[r2SCAN molecular dynamics] (100)-oriented silicon with 13.5 × 10¹⁴ fluorine atoms/cm² added to its bare p(2×2) asymmetric-dimer surface, one impact of a neutral 15 eV Ar atom, normal incidence (θ = 0°), target point 0.1 Å from the highest Si atom, passing 1.30 Å from F 0.8 Å above the top and 1.50 Å from F 0.6 Å above the top, slab held at 0 K, depth below the uppermost host atom (negative values above it) (remark: one trajectory, not a mean): distance from the projectile to its nearest atom (at 75.4 fs) = 2.86 Å, distance from the projectile to its nearest atom (at 96.4 fs) = 3.02 Å, distance from the projectile to its nearest atom (at 117.4 fs) = 3.29 Å
[r2SCAN molecular dynamics] one-layer-thick 2D WSe2, one impact of a neutral 50 eV Ar atom, normal impact on a slab at 0 K, aimed 0.1 Å off center in the widest gap between top atoms, with top Se atoms 1.81 and 1.94 Å off the incident axis, signed depth from the topmost host atom, negative outward (remark: one trajectory, not a mean): distance from the projectile to its nearest atom (at 23 fs) = 1.91 Å, distance from the projectile to its nearest atom (at 28.7 fs) = 2.07 Å, distance from the projectile to its nearest atom (at 40.7 fs) = 1.91 Å, distance from the projectile to its nearest atom (at 61.7 fs) = 2.11 Å, distance from the projectile to its nearest atom (at 80.5 fs) = 3.30 Å, distance from the projectile to its nearest atom (at 92.2 fs) = 4.34 Å
[r2SCAN molecular dynamics] Mo(110)-(2×1)-O, 0.5 ML O in threefold hollow sites, one impact of a neutral 50 eV Ar atom, incidence angle 75° to the normal, impact parameters 1.77 Å (O, 1.1 Å above the top) and 0.94 Å (O, 1.1 Å above the top), 0 K, depth zero at the highest host atom, positive inward, negative outward (remark: one trajectory, not a mean): distance from the projectile to its nearest atom (at 153.8 fs) = 3.63 Å
[r2SCAN molecular dynamics] initially bare monoclinic HfO2(-111), after adding 10.7 HF per nm², one impact of a neutral 50 eV Ar atom, normally incident, aimed 1.26 Å from H at depth 0.3 Å and 1.79 Å from F at depth 0.2 Å, substrate temperature 0 K, depths relative to the highest substrate atom, negative above it (remark: one trajectory, not a mean): distance from the projectile to its nearest atom (at 26.6 fs) = 1.55 Å, distance from the projectile to its nearest atom (at 27.8 fs) = 1.56 Å, distance from the projectile to its nearest atom (at 47.2 fs) = 2.02 Å, distance from the projectile to its nearest atom (at 75 fs) = 2.60 Å, distance from the projectile to its nearest atom (at 107.6 fs) = 3.23 Å, distance from the projectile to its nearest atom (at 129.6 fs) = 3.50 Å
[r2SCAN molecular dynamics] Cl-terminated Si0.5Ge0.5(100)-(2×1) (one Cl per dimer atom), one impact of a neutral 25 eV Kr atom, incident at 0° to the surface normal, trajectory 0.53 Å from Cl (height 2.0 Å above the top) and 1.22 Å from a top-level Ge, 0 K slab, depth zero at the host's highest atom and increasing inward (remark: one trajectory, not a mean): distance from the projectile to its nearest atom (at 61.5 fs) = 2.35 Å, distance from the projectile to its nearest atom (at 82.9 fs) = 2.52 Å, distance from the projectile to its nearest atom (at 187 fs) = 2.86 Å, distance from the projectile to its nearest atom (at 313 fs) = 3.00 Å, distance from the projectile to its nearest atom (at 397 fs) = 3.03 Å, distance from the projectile to its nearest atom (at 523 fs) = 4.19 Å
[r2SCAN molecular dynamics] rearranged form of amorphous Si3N4 with F and NH, one impact of a neutral 5 eV H atom, incident along the normal, aimed at a point 0.1 Å from the highest Si atom, on a line that passes 0.69 Å from F 0.6 Å above the top and 0.10 Å from Si 0.8 Å below the top, slab at 0 K, depths below the host's highest atom, negative above it (remark: one trajectory, not a mean; a learned potential made the glass): distance from the projectile to its nearest atom (at 54.1 fs) = 2.94 Å
[r2SCAN molecular dynamics] free-standing SLG, one impact of a neutral 25 eV F atom, incidence: normal, impact parameters: 1.10 Å and 1.11 Å (two first-layer C atoms), slab temperature: 0 K, depth origin: topmost host atom, positive downward (remark: one trajectory, not a mean): distance from the projectile to its nearest atom (at 35.2 fs) = 1.71 Å, distance from the projectile to its nearest atom (at 46.2 fs) = 1.61 Å, distance from the projectile to its nearest atom (at 68.6 fs) = 1.45 Å, distance from the projectile to its nearest atom (at 77.2 fs) = 1.74 Å, distance from the projectile to its nearest atom (at 85.9 fs) = 1.99 Å, distance from the projectile to its nearest atom (at 104.3 fs) = 3.20 Å
[r2SCAN molecular dynamics] amorphous InGaZnO4 with no surface termination, one impact of a neutral 15 eV Ar atom, normally incident, aimed 0.86 Å from O at depth 2.0 Å and 1.02 Å from Zn at depth 2.0 Å, substrate temperature 0 K, depths relative to the highest substrate atom, negative above it (remark: one trajectory, not a mean; a learned potential made the glass): distance from the projectile to its nearest atom (at 64.7 fs) = 2.23 Å, distance from the projectile to its nearest atom (at 82.7 fs) = 2.93 Å, distance from the projectile to its nearest atom (at 100.7 fs) = 3.13 Å, distance from the projectile to its nearest atom (at 118.7 fs) = 3.38 Å, distance from the projectile to its nearest atom (at 136.7 fs) = 3.73 Å
[r2SCAN molecular dynamics] Cl-covered GaN(0001), θ = 0.75 per top Ga atom, one impact of a neutral 25 eV Xe atom, normal impact, in-plane distance from the aim point 1.42 Å for Cl (height 1.8 Å) and 0.16 Å for Ga (depth 0.1 Å), sample at 0 K, depths referenced to the topmost host atom, negative outward (remark: one trajectory, not a mean): distance from the projectile to its nearest atom (at 78.9 fs) = 2.10 Å, distance from the projectile to its nearest atom (at 87.4 fs) = 2.06 Å, distance from the projectile to its nearest atom (at 154.3 fs) = 2.81 Å, distance from the projectile to its nearest atom (at 275 fs) = 2.86 Å, distance from the projectile to its nearest atom (at 381.7 fs) = 2.97 Å, distance from the projectile to its nearest atom (at 440.6 fs) = 3.85 Å